| crystal | theory | DOS-weighted average of E − E$_{VBM}$ over occupied Se 4p states [eV] |
|---|---|---|
| wurtz-kesterite Li$_{2}$Se$_{4}$SnZn | r²SCAN | -1.71 |